* ScNbSe4 in P-6m2, +2.4% biaxial strain in the (0001) plane: PBE+D3(BJ) lattice strain Δd/d0 of the (0001) planes -2.719 %
* In2GaAlN4 in P3m1, -1.6% biaxial strain in the (0001) plane: PBEsol lattice strain Δd/d0 of the (0001) planes 0.950 %
* hexagonal GaSnZr6 in P-6m2, (0001)-plane biaxial strain: -3%: PBE lattice strain Δd/d0 of the (0001) planes 1.937 %
* wurtzite GaN in P63mc, +1.5% biaxial strain in the (0001) plane: PBEsol lattice strain Δd/d0 of the (0001) planes -0.711 %